Simulation summary

When trigonal VSb₂I₂ (P-3m1) is calculated with r2SCAN+rVV10, the bulk modulus is 20 GPa.